LDA predicts that the neutral point defect Zr_i in Zr3N2 [R-3c, No. 167] (supercell size: 30 atoms) has a near-Fermi-level density of states (DOS, window half-width ≈ 0.4 eV) of 0.493 states/eV per atom. r2SCAN gives the point defect Li_V in A15 V3Pd (1 of 24 replaced) a near-Fermi-level density of states (DOS, window half-width ≈ 0.4 eV) of 1.138 states/eV per atom.